Cu2C3S3 (space group P-1), vanadium dopant on a Cu site (site 1 of 3), site fraction 1/8 / HSE03 / total magnetic moment per cell: 1.064 μB / maximum site-projected spin moment: 2.009 μB
Ba3Cr2O8 (barium chromium oxide) (space group R-3m), Sr dopant on a Ba site (SrBa) (6-fold site), site fraction 1/6 / DFT-HSE06 / total magnetic moment per cell: 4 μB / maximum site-projected spin moment: 0.829 μB